Cd8Mg2SeSTe8 (P1), at 3 GPa by GGA-PBEsol -> electron effective mass 0.10 m_e
LaZnGe2 (P2_1/m, No. 11) by SevenNet-0 (machine-learned potential) -> isotropic shear modulus μ (Hill approximation) 13.78 GPa, isotropic Young's modulus in the Voigt–Reuss–Hill (VRH) scheme 38.82 GPa, ν_VRH 0.408, polycrystalline longitudinal elastic wave velocity vl 3.644 km/s, polycrystalline shear wave velocity 1.436 km/s, θD from the mean sound velocity 173.7 K
Ti5WZn2 (I4/mmm, No. 139) by HSE -> average volume per atom 16.1 Å3/atom
C4H12F4O2Se2Sn2 (P-1, No. 2), -1.2% uniaxial strain along [100] by HSE06+D3 (remark: doubtful: the cell may not be fully relaxed) -> reciprocal of the direction-averaged inverse hole effective mass 2.343 m_e, strain energy 0.117 meV/atom, σ (uniaxial, tension positive) -0.112 GPa
Mg2SnO4 (C2/m, No. 12) by r²SCAN -> heat of formation -2.47 eV atom⁻¹
Au2BiSe (R-3m, No. 166) by GGA-PBEsol -> computed band-gap energy 0.00 eV
MgTcF6 (R-3, No. 148), at 20 GPa by r²SCAN (remark: doubtful: two programs disagree under PBEsol) -> lattice parameter along the a axis 4.515 Å, volume strain εV -23.48 %
Rb4AuH3 (Fmmm, No. 69), on the lattice of Cs4AuH3 by LDA -> computed smallest direct gap 1.783 eV